Simulation summary

When Al1 Ta1 (P6̄m2, no. 187) is calculated with LDA, the average DOS within approximately ±0.2 eV of the Fermi level is 0.496 states/eV per atom, the mean Fermi velocity ⟨vF⟩ is 5.911 10⁵ m/s and the relative energy E_rel vs. the CuPt-type polymorph is -112.0 meV atom⁻¹.
We ran GGA-PBEsol on Mo2 O12 Re1 W1 (Imm2, no. 44) and found that its computed VBM–CBM gap is 0.00 eV.